Simulation summary

clean Cu(111) vs. amorphous SiO2 with 4.1 OH/nm², initial uptake of tetrakis(dimethylamido)zirconium after the inhibitor acetylacetone (enol) (100 Pa; a layer with a one-molecule gap in each cell wherever it stays), precursor gas at 10 Pa by transition-state theory on optB88-vdW//r2SCAN+rVV10 (no better than guessing on published processes) (remark: r2SCAN+rVV10 missed its lab check on sticking probabilities; first steps on ideal surfaces, not a film's selectivity; one patch of a glass that a learned potential made; the slab has a lower form; this approach missed its lab check on selectivity; uptake on Cu(111) may be too high; uptake on SiO2 may be too high) -> log10(R_Cu(111)/R_SiO2) for uptake at 150 °C 0.0, log10(R_Cu(111)/R_SiO2) for uptake at 250 °C -0.1, log10(R_Cu(111)/R_SiO2) for uptake at 350 °C -0.9